## K3Nb2O9Os [#63], element: Os
PBEsol+U+V results
mean linear-response U: 4.84 eV
average metal–ligand intersite Hubbard V from linear response: 1.47 eV
d-state share of the valence band edge calculated with PBEsol+U+V: 31 %

## PdTiS2 [P-3m1]
r2SCAN+rVV10 results
average volume per atom: 15.6 A^3/atom

## CuNiF7 [Imma]
r2SCAN results
total magnetic moment per atom: 0.00 μB per atom

## Rh2S6SiZn [#166]
r2SCAN+rVV10 results
ρ: 4.72 g/cm^3
decomposition energy (negative if stable): 189 meV per atom
E_coh: 4.22 eV atom⁻¹